Calculated properties

free pair of neutral chlorine and zinc atoms, lowest electronic state found, relative to the separate atoms by scalar-relativistic CCSD(T) (remark: not checked against measurements) → interaction energy (1.8 Å apart) -0.838 eV, interaction energy (2 Å apart) -1.889 eV